First-principles data

Task: estimate the HSE06 ΔSCF on r2SCAN+rVV10 geometries result for a surface F atom (bonded to 2 Hf; 0.3 Å below the adsorbate-free surface's top heavy atom; one of 2 alike) beside intact adsorbed MgCp2 on fluorinated m-HfO2(-111) at a coverage of 18.3 F atoms nm⁻² (adsorption density 0.76 nm⁻²) (remark: its lab check passed, but had no case like this; the surface is metastable, as it has a lower form; partly dissociated, with a bond stretched by over 18%; a bond of the surface opens).
Answer: core-level F 1s binding energy (from the vacuum level of the adsorbate-free surface, calibrated to one measured line) 692.10 eV